Simulation summary

stannite-type SnZnAg2S4, substitutional Nb on the Ag site, 1 out of 10
functional: r2SCAN meta-GGA
calculated max. energy gap near EF: 0.361 eV
calculated HOMO-LUMO gap: 0.000 eV

CdK2CsF5 (Immm)
functional: DFT-LDA
remark: doubtful
harmonic mean of the directional hole effective masses: 1.764 m₀

GaHf4AsN2 (P-6m2), (11-20) slab, 4.9 Å thick layer
functional: r2SCAN+SOC
remark: doubtful: it includes the strain energy of another functional's geometry
surface energy γ: 1.8 J/m²

Al5Ni4Rh (P4/mmm), (110) slab, 8.2 Å thick layer
functional: SG4
remark: doubtful: it includes the strain energy of another functional's geometry
surface energy γ: 1.9 J/m²